First-principles data

| crystal | case | theory | remark | height of the crossing point above the initial-state minimum in the configuration coordinate diagram, hole capture at q = 0 [eV] | activation barrier for capture of a hole at charge 0, Marcus model [eV] |
|---|---|---|---|---|---|
| m-hafnia | mercury substituting for hafnium, μ_tot(q = +1) = 1 μB, μ_tot(q = 0) = 0 μB | HISS | the host also self-traps holes; such barriers missed their lab check, and real ones can be far lower | 0.13 | 0.01 |